{"compound": "Pbam Bi2Al4O9 (001)/I4/mmm SrO2 (001) interface", "method": "r²SCAN+rVV10 with HSE06 band edges", "valence-band offset (Bi2Al4O9 minus SrO2) [eV]": -0.19, "conduction-band offset (Bi2Al4O9 minus SrO2) [eV]": -1.03}
{"compound": "NiGe(001)/Ge(001) interface with S substituted for Ge", "system": "impurity sheet density 1.03×10¹⁴ cm⁻²", "method": "r²SCAN", "remark": "the Fermi level reaches a band edge; an idealized interface; this method failed its lab check", "ΔΦBn (doped − undoped) [eV]": 0.01}
{"compound": "CuZn (110) bonded to diamond-structured C (111)", "method": "r²SCAN+rVV10", "equilibrium interfacial distance d0 [angstrom]": 2.02}
{"compound": "F-43m BAs(110) on P-3m1 Pr2O2Se(01-11)", "method": "r²SCAN+rVV10 with HSE06 band edges", "remark": "4f levels left out", "valence-band offset (BAs minus Pr2O2Se) [eV]": 0.56, "conduction-band offset (BAs minus Pr2O2Se) [eV]": -0.68}
{"compound": "P-3m1 Er2O2Se(0001) on Fm-3m CaF2(111)", "method": "r²SCAN+rVV10 with HSE06 band edges", "remark": "4f levels left out", "valence-band offset (Er2O2Se minus CaF2) [eV]": 5.03, "conduction-band offset (Er2O2Se minus CaF2) [eV]": -1.49}
{"compound": "interface between V2C and AlGaN2 (0001)", "method": "r²SCAN with HSE06 band edges", "remark": "this method failed its lab check", "n-type Schottky barrier height [eV]": 0.56, "p-type Schottky barrier height [eV]": 3.62}
{"compound": "film of P6_3/mmc Co (0001) on R-3m CsICl2 (12-32)", "method": "r²SCAN+rVV10", "remark": "this method failed a lab check: work of separation", "separation work [J m⁻²]": 1.20}
{"compound": "ZrSi on Si(001), with segregated W", "method": "r²SCAN", "interface energy [J m⁻²]": 1.45}
{"compound": "Pm-3m RuAl(110) on Fddd SrN6(011)", "method": "r²SCAN+rVV10 with HSE06 band edges", "remark": "this method failed a lab check: a barrier's change between two metals on one substrate", "n-type Schottky barrier height [eV]": 2.20, "p-type Schottky barrier height [eV]": 2.71}
{"compound": "interface between Hf2Ni and AlN (10-10)", "method": "r²SCAN with HSE06 band edges", "remark": "this method failed its lab check", "n-type Schottky barrier height [eV]": 2.62, "p-type Schottky barrier height [eV]": 2.99}
{"compound": "Cmcm TlI(010) on P-3m1 CaZn2As2(0001)", "method": "r²SCAN+rVV10", "separation work [J m⁻²]": 0.44, "closest atomic contact across the interface [angstrom]": 2.85, "interface dipole barrier [eV]": -0.53}
{"compound": "P-6m2 WN(10-10) on C2/m CuNbO3(110)", "method": "r²SCAN+rVV10", "remark": "this method failed a lab check: work of separation", "separation work [J m⁻²]": 1.47}
{"compound": "Pm-3m MgPd(110) on Fm-3m Ir2P(110)", "method": "r²SCAN+rVV10", "separation work [J m⁻²]": 3.08, "closest atomic contact across the interface [angstrom]": 2.45, "work function of MgPd minus that of Ir2P [eV]": -1.04}
{"compound": "I-42d CdSnAs2 (100)/P-4m2 CdZnTe2 (001) [zincblende (100)] interface, fit 3", "method": "r²SCAN+rVV10", "remark": "not checked against measurements", "valence-band offset (CdSnAs2 minus CdZnTe2) [eV]": 0.34, "conduction-band offset (CdSnAs2 minus CdZnTe2) [eV]": -0.78}
{"compound": "single-layer GaSe/Bi (0001)", "method": "r²SCAN+rVV10", "rigid work of separation [J m⁻²]": 0.228, "monolayer–substrate separation [angstrom]": 3.462, "contact work function [eV]": 4.078, "shift of the vacuum level caused by the 2D overlayer [eV]": -0.074}
{"compound": "La5Si3 on Si(001), with segregated Sn", "method": "r²SCAN", "interface energy [J m⁻²]": -0.03}
{"compound": "crystalline Hf3ScN4–a-Al2O3 interface, interfacial oxygen 7 nm⁻²", "method": "r²SCAN", "remark": "a learned potential made the glass; this method failed its lab check", "EWF [eV]": 4.810}
{"compound": "interface between CoIn3 and GaN (10-10)", "method": "r²SCAN with HSE06 band edges", "remark": "this method failed its lab check", "n-type Schottky barrier height [eV]": 1.07, "p-type Schottky barrier height [eV]": 2.08}
{"compound": "SrSn0.75Ti0.25O3/PbHf0.5Ti0.5O3 heterojunction grown on SrSn0.75Ti0.25O3(001)", "method": "a dielectric-dependent hybrid + spin-orbit coupling", "valence-band offset (SrSn0.75Ti0.25O3 minus PbHf0.5Ti0.5O3) [eV]": -1.196, "calculated energy gap of SrSn0.75Ti0.25O3 [eV]": 5.160, "calculated energy gap of PbHf0.5Ti0.5O3 [eV]": 3.280}
{"compound": "Au2Ga on ZnTe(001)", "method": "r²SCAN with HSE06 band edges", "remark": "this method failed its lab check", "n-type Schottky barrier height [eV]": 1.23, "p-type Schottky barrier height [eV]": 0.73}
{"compound": "crystalline Nb3ZrC4 on amorphous ZrO2 with 4.5 O/nm² between them", "method": "r²SCAN", "remark": "a learned potential made the glass; this method failed its lab check", "EWF [eV]": 3.655}
{"compound": "LaTe on 4H-SiC(0001)", "method": "r²SCAN", "interface energy [J m⁻²]": 1.91}
{"compound": "P4/mmm TiAlN2 (001) [rock salt (100)] on Pnma GdAlO3 (100)", "method": "r²SCAN+rVV10 with HSE06 band edges", "remark": "this method failed a lab check: a barrier's change between two metals on one substrate; 4f levels left out", "n-type Schottky barrier height [eV]": 1.83, "p-type Schottky barrier height [eV]": 5.01}
{"compound": "crystalline Mo–a-HfSiO4 interface, interfacial oxygen 2 nm⁻²", "method": "r²SCAN", "remark": "a learned potential made the glass; this method failed its lab check", "EWF [eV]": 4.283}
{"compound": "film of P4_2/mnm SnO2 (110) on P-4m2 Ga2AsP (100) [zincblende (110)]", "method": "r²SCAN+rVV10", "separation work [J m⁻²]": 1.47, "closest atomic contact across the interface [angstrom]": 1.67, "interface dipole barrier [eV]": 0.96}
{"compound": "vertical HfS2/ZrS3 heterostructure of monolayers", "method": "r²SCAN+rVV10", "Eb [meV/Å²]": 14.98, "interlayer distance d [angstrom]": 3.365, "interfacial dipole step ΔV [eV]": 0.104}
{"compound": "film of Pnma NiSi (011) on Cmcm LaRh (010)", "method": "r²SCAN+rVV10", "separation work [J m⁻²]": 2.77, "closest atomic contact across the interface [angstrom]": 2.37, "work function of NiSi minus that of LaRh [eV]": 1.90}
{"compound": "CuPd (110) bonded to Ta2C (01−11)", "method": "r²SCAN+rVV10", "remark": "this method failed its lab check", "ideal work of separation (W_sep) [J m⁻²]": 3.70, "metal–substrate work of adhesion Wa (not exceeding 2σ_metal) [J m⁻²]": 3.70, "angle of contact [°]": 26}
{"compound": "Fm-3m Cu(110) on I-4 InPS4(100)", "method": "r²SCAN+rVV10", "remark": "this method failed a lab check: work of separation", "separation work [J m⁻²]": 1.28}
{"compound": "amorphous Si0.9Sc0.1O1.95 on monolayer WS2", "method": "dielectric-dependent PBE0", "remark": "a learned potential made the glass; this method failed its lab check", "calculated dielectric film band gap (Eg) [eV]": 9.127}
{"compound": "interface between TiAl and β-Ga2O3 (001)", "method": "r²SCAN with HSE06 band edges", "remark": "this method failed its lab check", "n-type Schottky barrier height [eV]": -0.11, "p-type Schottky barrier height [eV]": 4.30}
{"compound": "film of P6_3/mmc Hf (10-11) on Pnnm RuSb2 (010)", "method": "r²SCAN+rVV10", "closest atomic contact across the interface [angstrom]": 2.76, "interface dipole barrier [eV]": -0.79}